Computed values

Within RPBE//r2SCAN+rVV10, the etch step *NbO + *F → NbOF(g) (the Nb is an adatom, and takes F from the terrace) on (110) surface of niobium carrying 7.3 F per nm² on the terrace (surface area of 1.23 nm² per cell) (remark: not checked against measurements; its electronic state is in doubt) is found to have a reaction energy to the adsorbed products, before desorption of -0.12 eV and an E_rxn to the adsorbed product (lowest-energy configuration found) of -0.42 eV.

Within rev-vdW-DF2, the reaction CH2C(CH2)CO* → CH2CCH2* + CO* on Ru(0001) (remark: not checked against measurements) is found to have an energy change of the surface reaction, each species adsorbed on its own of -0.49 eV.

The reaction O-H* + Ru(EtCp)2 → O-Ru(EtCp)* + EtCpH (Ru(EtCp)2 = bis(ethylcyclopentadienyl)ruthenium) at a full inhibitor layer of 3-hexyne (bound by hexyne + H* → C6H11*; 2.7 per nm²), less one molecule per cell, on amorphous TiO2 with 4.1 OH per 100 Å² of surface (A = 1.46 nm² per cell) was studied in HSE06-D3(BJ)//r2SCAN+rVV10 (remark: not checked against measurements; one patch of a glass that a learned potential made; the separated products may be too high), where its ΔE, separated reactants → separated products equals 1.42 eV.

The reaction O-H* + MoCl5 → O-MoCl4* + HCl on SiOCH, modeled as methylated amorphous SiO2 with 2.8 Si-CH3 and 1.4 OH per nm² (A = 1.45 nm² per cell) was studied in optB88-vdW//r2SCAN+rVV10 (remark: not checked against measurements; one patch of a glass that a learned potential made; the slab may have a lower form), where its reaction energy before product desorption, relative to the separated reactants equals -0.79 eV, its ΔE, separated reactants → separated products equals -0.42 eV and its desorption energy of the gaseous by-product equals 0.37 eV.

the reaction Cu(cyclo[CH2CH2CHCHCH2CHCHCH])* → Cu* + cyclo[CH2CH2CHCHCH2CHCHCH]* on Cu(111) was studied in rev-vdW-DF2 (remark: this method puts whole depositions too far uphill), where its energy change of the surface reaction, each species adsorbed on its own equals 0.41 eV.

The reaction O-H* + MoO2Cl2 → O-MoOCl2(OH)* on hydroxylated monoclinic ZrO2(-111), with 4.5 bridging OH per nm² (1.33 nm² cell) was studied in r2SCAN+rVV10 (remark: not checked against measurements), where its reaction energy before product desorption, relative to the separated reactants equals -2.60 eV.

The reaction NH2* + aniline → NHPh* + NH3 on amorphous Si3N4 with 4.3 NH2 and 4.3 NH per nm² (1.16 nm² cell) was studied in rev-vdW-DF2//r2SCAN+rVV10 (remark: not checked against measurements; its edge-sharing tetrahedra may be unusually reactive; one patch of a glass that a learned potential made; the slab has a lower form), where its reaction energy before product desorption, relative to the separated reactants equals -0.73 eV, its ΔE, separated reactants → separated products equals -0.25 eV and its desorption energy of the gaseous by-product equals 0.48 eV.

Within r2SCAN+rVV10//rev-vdW-DF2, the reaction Ta((CH3)3CNH)(NH2)* → Ta((CH3)3CNH2)(NH)* on N-terminated ε-TaN(10-11) (remark: this method puts whole depositions too far uphill) is found to have an energy change of the surface reaction, each species adsorbed on its own of 0.35 eV.

Within r2SCAN+rVV10//rev-vdW-DF2, the elementary step *Al(CH3)2 + *MoCl4 → *Al(CH3)2Cl + *MoCl3 on the Mo(111) surface (remark: this method puts whole depositions too far uphill) is found to have an energy change of the surface reaction, each species adsorbed on its own of -2.16 eV.

Within HSE06-D3(BJ)//r2SCAN+rVV10, the ligand transfer O* + Hhfac → O-H* + hfac*, which hands hfac to a top Ga atom (originally bonded to 3 O) on bare (010) face of beta-phase Ga2O3 (surface area of 1.37 nm² per cell) (remark: not checked against measurements; the surface is metastable, as it has a lower form) is found to have a ΔE_rxn (separated reactants → product) of -2.94 eV and a reaction energy (from the separated reactants to the product, in the surface's lowest form found) of -3.04 eV.

Within rev-vdW-DF2, the formation of MoON* and OH* from MoO(OH)N* on the Mo/N-terminated (001) facet of β-phase Mo2N (remark: this method puts whole depositions too far uphill) is found to have an energy change of the surface reaction, each species adsorbed on its own of 0.70 eV.

Within optB88-vdW//r2SCAN+rVV10, the reaction O-H* + Ru(EtCp)2 → O-Ru(EtCp)* + EtCpH (Ru(EtCp)2 = bis(ethylcyclopentadienyl)ruthenium) at a full inhibitor layer of acetylacetone (enol) (bound by Hacac + OH* → C5H7O2* + H2O; 3.6 per nm²), less one molecule per cell, on amorphous Al2O3 with 7.2 OH per nm² (1.11 nm² cell) (remark: not checked against measurements; one patch of a glass that a learned potential made; the separated products may be too high; the slab has a lower form) is found to have a ΔE, separated reactants → separated products of 2.42 eV.

the reaction COH* → CO* + H* on Si-terminated C54-TiSi2(111) was studied in RPBE//rev-vdW-DF2 (remark: not checked against measurements), where its energy change of the surface reaction, each species adsorbed on its own equals -1.22 eV.

HI* → H* + I* on Al/Rh-terminated RhAl(110) was studied in RPBE//rev-vdW-DF2 (remark: not checked against measurements), where its energy change of the surface reaction, each species adsorbed on its own equals -1.73 eV.

the RuH(PF3)2* → RuH(PF3)* + PF3* step on ruthenium/silicon-terminated CsCl-type RuSi(110) was studied in r2SCAN+rVV10//rev-vdW-DF2 (remark: this method puts whole depositions too far uphill), where its energy change of the surface reaction, each species adsorbed on its own equals 0.11 eV.

Within r2SCAN+rVV10//rev-vdW-DF2, *PF2 → *PF + *F on t-MoSi2(112) (tetragonal phase, Si-terminated) (remark: not checked against measurements) is found to have an energy change of the surface reaction, each species adsorbed on its own of -1.60 eV.

Within rev-vdW-DF2, the reaction CH3CHCH* → CH3CCH* + H* on Si-terminated Mo3Si(110) (remark: not checked against measurements) is found to have an energy change of the surface reaction, each species adsorbed on its own of 0.28 eV.

O3(ads) → O2(ads) + O(ads) on the Ni(111) surface was studied in RPBE//rev-vdW-DF2 (remark: not checked against measurements; a stray imaginary mode, so a lower structure may lie near), where its energy change of the surface reaction, each species adsorbed on its own equals -2.39 eV.

Ru(C2H5)F4* → RuF4* + C2H5* on Al-terminated RuAl(100) was studied in rev-vdW-DF2 (remark: this method puts whole depositions too far uphill), where its energy change of the surface reaction, each species adsorbed on its own equals -0.22 eV.

Within r2SCAN+rVV10//rev-vdW-DF2, the reaction Hf(N(CH3)2)2(NH2)* + H* → Hf(N(CH3)2)(NH2)* + HN(CH3)2* on Hf/N-terminated HfN(100) (remark: this method puts whole depositions too far uphill; the program warned about an electronic state) is found to have an energy change of the surface reaction, each species adsorbed on its own of 0.94 eV.

The reaction B-N + H2 → B-H + H-N of one molecule with one B-N bond in amorphous SiBCN with 8% H (modelled as Si28B24N54C8H10) (at one 1.46 Å bond picked for a low transition state, with the attacked B bonded to 1 N and 2 C, and the leaving N to 1 B and 2 Si at angles of 98° and 130° to the bond) was studied in r2SCAN on r2SCAN+rVV10 geometries (remark: the same calculation in r2SCAN+rVV10 missed its lab check on reaction energies; the glass is a bond-switching model; this glass's gap and easiest reactions may be those of defects; the attacked bond doesn't fully break), where its energy change on reaction, starting from the free gas and the gas-free glass (negative when favoured) equals -0.55 eV.

the reaction AlH(CH3)2Cl* → Al(CH3)2Cl* + H* on Al-terminated Al3Ti(110) was studied in optB88-vdW//rev-vdW-DF2 (remark: this method puts whole depositions too far uphill; an adsorbate has partly split), where its energy change of the surface reaction, each species adsorbed on its own equals 0.19 eV.

Within r2SCAN+rVV10, the reaction GeH4 → GeH3* + H* (dissociative adsorption) on bare Rh(111) (0.99 nm² cell) (remark: not checked against measurements; other bonds change too; r2SCAN+rVV10's magnetism here may be an artefact) is found to have a reaction energy ΔE, separated reactants → product of -3.99 eV.

Within RPBE//rev-vdW-DF2, the elementary step *N(CH3)2 + *NH3 → *HN(CH3)2 + *NH2 on the W(110) surface (remark: not checked against measurements) is found to have an energy change of the surface reaction, each species adsorbed on its own of -0.23 eV.

The etch step (*Si)2(*SiH)GeH + HCl(g) → (*Si)(*SiH)GeHCl + *SiH (HCl breaking the Ge-Si back bond; Ge in place of the reacting Si atom) on H-terminated Si(100)-(2×1), one H per dimer atom (surface area of 1.18 nm² per cell) was studied in rev-vdW-DF2//r2SCAN+rVV10 (remark: not checked against measurements), where its ΔE_rxn (separated reactants → product) equals 0.11 eV.

Within RPBE//rev-vdW-DF2, the reaction CH3NH* → CH2NH* + H* on Co/Si-terminated CoSi2(110) (remark: not checked against measurements) is found to have an energy change of the surface reaction, each species adsorbed on its own of 0.47 eV.

Within optB88-vdW//rev-vdW-DF2, the reaction CH3CH2CH* → CH3CH2C* + H* on Si-terminated IrSi(011) (axes b < a < c) (remark: not checked against measurements) is found to have an energy change of the surface reaction, each species adsorbed on its own of 0.52 eV.

the reaction CH2C(CH)CH2* → CH2CCH2* + CH* on Al/Ir-terminated IrAl(110) was studied in RPBE//rev-vdW-DF2 (remark: not checked against measurements), where its energy change of the surface reaction, each species adsorbed on its own equals 0.21 eV.

dissociation of adsorbed H2 into 2 adsorbed H atoms on Ir(111) at a F precoverage of 7.8 nm⁻² (in-plane cell area 1.03 nm²) was studied in r2SCAN+rVV10//rev-vdW-DF2 (remark: not checked against measurements; an adsorbed state may be short-lived), where its energy change of the surface reaction, each species adsorbed on its own equals -0.18 eV.

Within r2SCAN+rVV10, the reaction Si-O + H2O → Si-OH + H-O of one molecule with one Si-O bond in P2O5-SiO2 glass with an atomic ratio Si:P of 8:1 (model composition Si32P4O74) (lowest among the bonds of this kind examined) (remark: this method missed its lab check on reaction energies; the glass is a bond-switching model) is found to have an energy change on reaction, starting from the free gas and the gas-free glass (negative when favoured) of -0.87 eV.

Within optB88-vdW//rev-vdW-DF2, dissociation of adsorbed SiCl2OC(CH3)(CHC(CH3)(O)) into adsorbed SiClOC(CH3)(CHC(CH3)(O)) and an adsorbed Cl atom on the Co/Si-terminated (100) surface of CoSi (remark: not checked against measurements) is found to have an energy change of the surface reaction, each species adsorbed on its own of 0.38 eV.

the decomposition of adsorbed Al(iPr-amd)(C2H5)2 to adsorbed Al(C2H5)2 and adsorbed N,N'-diisopropylacetamidinate on the CoAl(110) surface terminated by both aluminum and cobalt (iPr-amd: N,N'-diisopropylacetamidinate) was studied in rev-vdW-DF2 (remark: this method puts whole depositions too far uphill), where its energy change of the surface reaction, each species adsorbed on its own equals -0.50 eV.